r²SCAN+rVV10 gives Sn at the coincidence interface of Cu(111) with two sheets of 2H-MoS2 (most stable site, one solute atom per 1.04 nm², matched at 19:12 surface cells, rotated by 6.6°, MoS2 strained by -0.2% and -0.2%) (remark: an idealized interface, with no sites tried inside the MoS2) a closest Sn-S separation at the solute atom of 2.60 Å, a closest Sn-Cu separation at the solute atom of 2.61 Å, a Bader charge of the Sn solute of 0.41 e, a local magnetic moment of the Sn solute from Hirshfeld analysis of 0.00 Bohr magnetons and a Voronoi volume of the Sn solute of 14.1 Å^3.